At the r²SCAN level, Ba3Y4O9 (space group #148) shows a hole mass (harmonic mean over directions) of 1.290 m_e.
According to r²SCAN, ZnSnSb2 (space group #122) (+2.4% biaxial strain in the (001) plane) has an energy relative to the unstrained cell of 7.776 meV/atom and a mean in-plane stress, positive in tension of 1.579 GPa.
At the r²SCAN+rVV10 level, Be3ZnS3Te (space group R3m) shows a volume of 17.5 Å³ per atom.
At the r²SCAN+D3(BJ) level, Zn2Sn3O8 (space group C2/m) shows a formation energy of -1.73 eV per atom.